Computed values

We ran PBEsol+SOC on a P substitutional on O (next to 1 Ge) in hexagonal Bi₂Ge₃O₉ (space group P6₃/m) (1 in 18) and found that its total spin magnetic moment of the cell is 0.999 Bohr magnetons, its maximum site-projected spin moment is 0.321 Bohr magnetons and its max. abs. orbital moment on a single atom is 0.010 Bohr magnetons. We ran BEEF-vdW on a Sr substitutional on Ir in cubic Mo₃Ir (space group Pm3̄n) (1 in 8) and found that its density of electronic states g(E) within roughly 0.4 eV on either side of the Fermi level is 1.126 states/eV per atom. When a neutral Se-on-Sn antisite defect in monoclinic YIn₂SnSe₄ (space group P2/m) (32-atom cell, from the pure elements) is calculated with r²SCAN (remark: doubtful: the cell's symmetry or starting geometry may have kept it from a lower structure), the defect formation enthalpy ΔH_f is 1.28 eV. We ran Stillinger-Weber (force field) on trigonal ordered Hg₀.₂₅Zn₀.₇₅S₀.₇₅Te₀.₂₅ (space group P3m1) (remark: without LO-TO splitting) and found that its highest optical phonon frequency at Γ is 443 cm⁻¹.